crystal & symmetry & method & magnetic moment [μB/atom] \\
\hline
Cs2Sn2BrCl5 & P21/c & r2SCAN+rVV10 & 0.00 \\
BiNbSe$_2$ & P$\bar{6}$m2 & r2SCAN+rVV10 & 0.00 \\
Hf2ON2 & Ibca & r2SCAN & 0.00 \\
HgUO3 & Pm-3m & r2SCAN+D4 & 0.06 \\
WSeS & R3m & r2SCAN+rVV10 & 0.00 \\
K$_3$Cu$_3$Bi$_2$ & R$\bar{3}$m & r2SCAN+rVV10 & 0.00 \\
KAgO & Cmme & r2SCAN & 0.00 \\
Na$_4$LiMg$_2$AlF$_{12}$ & R3 & r2SCAN & 0.00 \\
ZnF$_2$ & I4/m & r2SCAN & 0.00 \\
HfNb$_6$Pt & P4mm & r2SCAN & 0.00 \\
Li$_9$MgB$_9$ & Cm & r2SCAN & 0.00 \\
CsK4LiSb2 & P63/mmc & r2SCAN+rVV10 & 0.00 \\